Simulation summary

When Sc5SiSeS4 (space group C2/m) is calculated with OFR2 (remark: doubtful: it includes the strain energy of another functional's geometry), the ΔE_mix vs. C2/m Sc5SiSe5 and C2/m Sc5SiS5 is 0.173 meV atom⁻¹.

When a CaSrGe(1 0 0) slab (space group P4/nmm) (17.1 Å thin film) is calculated with MACE-MPA-0 (machine-learned potential), the surface energy γ is 0.54 J m⁻².

When InAg8Au2 (space group C2/m) is calculated with SevenNet-0 (machine-learned potential), the mean atomic volume is 18.4 Å³ per atom.

When Ta at the Pb position in B1 lead(II) selenide (1 out of 16) is calculated with PBEsol (remark: doubtful), the substitutional energy is 2.14 eV.

We ran r²SCAN+rVV10 on a substitutional Ni dopant in alpha-tin (space group Fd-3m) (1 out of 32) (remark: doubtful) and found that its substitutional energy is 1.55 eV.

We ran PBEsol on Li3Nb2VCo3Al3 (space group Cc) and found that its ΔHf is -0.19 eV/atom.

We ran PBEsol on Ni2CoMgN (space group P2/m) and found that its electronic density of states near the Fermi level (within about 0.4 eV) is 0.664 states/eV per atom, its spin polarization near the Fermi level is -17.62 % and its maximum local spin moment is 1.018 Bohr magnetons.

We ran HSE06 on the (010) surface of Rb2TiF5 (space group Immm) (12.6 Å film) and found that its valence band maximum below the vacuum level is 3.61 eV.

When ZnMg3Si4N8 (space group C2) is calculated with PBEsol (remark: doubtful: it relaxed to a cell whose proportions differ from the given one's by over 8%), the me* is 0.40 mₑ.

As measured, Ga (phase not stated) has a work function of 4.2 eV (polycrystal or average over low-index faces). We ran PBEsol on a (1 1 0)-oriented surface of Ga (gallium) (space group Cmcm) (13.1 Å thin film) (remark: doubtful) and found that its vacuum work function is 4.15 eV.

When Sc6CuTe2 (space group P-62m) is calculated with MACE-MPA-0 (machine-learned potential), the C44 is 48.74 GPa, the Poisson's ratio from the Hill-averaged bulk and shear moduli is 0.283, the vL (polycrystal) is 4.778 km/s, the transverse sound velocity vt of the polycrystalline aggregate is 2.628 km/s and the Debye temperature ΘD from the average sound velocity is 310.7 K.

When Ge3Cl8 (space group P21/c) is calculated with r²SCAN+rVV10, the mean atomic volume is 24.3 Å³ per atom.